DFT results

With HSE06, we obtain for CsInS2 [C2/c] a theoretical Eg of 3.36 eV. With r2SCAN+rVV10, we obtain for KSbO2 [C2/c] a heat of formation of -1.70 eV per atom. Calculations on ScAl2BO6 [Pnma] with HSE06 yield a theoretical Eg of 6.57 eV. Calculations on Cs2Cd3S4 [Ibam] with r2SCAN yield a theoretical Eg of 2.39 eV. With r2SCAN, we obtain for neodymium scandate [Pnma] a mass per unit volume of 6.08 g/cm3 and an energy above the lowest-energy combination of other phases of -47 meV per atom. As measured, it has a density of 6.122 g/cm³ (perovskite, from unit-cell volume). With r2SCAN+rVV10, we obtain for the CaNb2Se4 (010) surface [Pbcm] an IP of 1.60 eV. With r2SCAN, we obtain for KSc2Os [P4/nmm] a total magnetic moment per atom of 0.00 μ_B/atom. Calculations on Rh2(TeO3)3 [Pnma] with r2SCAN yield a heat of formation of -0.95 eV per atom. Calculations on TlInCl2 [Amm2] with r2SCAN+rVV10 yield a mass per unit volume of 5.61 g/cm3, an energy above the lowest-energy combination of other phases of 27 meV per atom and a cohesion energy of 3.01 eV per atom. Calculations on the Sc4InN5 (001) surface [I4/m] with r2SCAN yield an E_surf of 1.25 J m⁻². With r2SCAN, we obtain for the (010) surface of TaFe2Co3Sb3 [Imm2] (slab: large) an energy of oxygen adsorption with the regularized-restored SCAN (r²SCAN) functional of -0.30 eV. Calculations on the Sc2Hf3Pt3Cu2Sn5 (100) surface [C2] with r2SCAN yield an E_surf of 1.89 J m⁻². Calculations on CuAu6Al2 [Fmmm] with r2SCAN yield a mass per unit volume of 14.89 g/cm3, an energy above the lowest-energy combination of other phases of 8 meV per atom, a cohesion energy of 3.74 eV per atom and a density of states at the Fermi energy of 0.26 per eV per atom. Calculations on MgIn3As3Te [C2/m] with r2SCAN+rVV10 (remark: the magnetic order is undecided) yield a total magnetic moment per atom of 0.02 μ_B/atom. With r2SCAN+rVV10, we obtain for KBa7Bi3Se3 [R3] a theoretical Eg of 1.22 eV. With r2SCAN, we obtain for interstitial H in Ni4GaSi7 [P-43m] a binding energy for single-H insertion of -1.68 eV, an effective volume of one added hydrogen atom of 5.5 Å^3 and a total magnetic moment of the cell with one extra H atom relative to the pristine cell of 0.00 μB.